Computed values

Q: What does HSE06-D3(BJ)//r2SCAN+rVV10 give for the reaction O-AlMe(OiPr)* + H → O-Al(OiPr)(CH2)* + H2 (hydrogen abstraction by a radical; following O-H* + AlMe2(OiPr) → O-AlMe(OiPr)* + CH4; the grafted Al is bonded to one O and one OH of the surface) on hydroxylated α-cristobalite SiO2(101) with 4.9 single silanols per nm² (1.63 nm² cell) (remark: not checked against measurements)?
A: The binding energy before reaction (negative if bound) is -0.03 eV, the ΔE_rxn from the separated reactants to the separated products is -0.01 eV, the reaction energy from separated reactants to adsorbed products, before desorption is -0.12 eV and the desorption energy of the gaseous product is 0.11 eV.